First-principles data

[r2SCAN+U] DyCrO4 (#98): B/G ratio = 2.76, longitudinal acoustic velocity = 6.01 km/s, transverse speed of sound = 2.97 km/s, mean sound velocity v_m = 3.34 km/s, Debye temperature = 421 K, minimum lattice contribution to the thermal conductivity = 1.2 W/(m·K)
[r2SCAN+rVV10] NH4H2PO3 (#14): B/G ratio = 1.82, longitudinal acoustic velocity = 4.41 km/s, transverse speed of sound = 2.48 km/s, mean sound velocity v_m = 2.76 km/s, Debye temperature = 404 K, minimum lattice contribution to the thermal conductivity = 1.3 W/(m·K)
[r²SCAN] Sr2PdAu (#11) (remark: metallic, and in good metals electrons carry most of the heat): B/G ratio = 2.07, longitudinal acoustic velocity = 3.18 km/s, transverse speed of sound = 1.72 km/s, mean sound velocity v_m = 1.92 km/s, Debye temperature = 188 K, minimum lattice contribution to the thermal conductivity = 0.40 W/(m·K)
[r²SCAN] Sc3MnPd2 (#47) (remark: metallic, and in good metals electrons carry most of the heat): B/G ratio = 2.31, longitudinal acoustic velocity = 4.93 km/s, transverse speed of sound = 2.58 km/s, mean sound velocity v_m = 2.89 km/s, Debye temperature = 327 K, minimum lattice contribution to the thermal conductivity = 0.81 W/(m·K)